First-principles data

We ran rev-vdW-DF2 on an ordered monolayer of the thiol C8H18S (R-SH → RS* + ½ H2, R = octyl) on bare Cu(100) substrate (3.94 molecules/nm², 1 per cell) (remark: this kind of calculation missed its lab check; without the metal adatoms that real thiolates bind; such tilts were far too large) and found that its tail-group tilt (from surface normal) is 48 degrees. When an ordered monolayer of the carboxylic acid C19H38O2 (R-COOH → RCOO* + ½ H2, R = octadecyl) on bare W(110) substrate (4.72 molecules/nm², 1 per cell) is calculated with rev-vdW-DF2 (remark: this kind of calculation missed its lab check; such tilts were far too large), the tail-group tilt (from surface normal) is 33 degrees.